Simulation summary

the 180° domain wall on (10-10) in R3c LiTaO3, the X wall, at -2% biaxial strain across the polar axis / r²SCAN / 2ξ (tanh wall profile) 1.9 angstrom
180-degree domain wall on (10-10) in R3c-phase LiNbO3, the X wall / GGA-PBEsol / 2ξ (tanh wall profile) 2.1 angstrom
180° ferroelectric domain wall on (100) in tetragonal PbTiO3, equibiaxial strain of -1% transverse to the polar axis / r²SCAN (remark: the same calculation in r2SCAN+rVV10 missed its lab check) / 2ξ (tanh wall profile) 2.1 angstrom
the 180° domain wall on (100) in tetragonal BaTiO3, at -2.5% biaxial strain across the polar axis / GGA-PBEsol (remark: the same calculation in r2SCAN+rVV10 missed its lab check) / 2ξ (tanh wall profile) 2.2 angstrom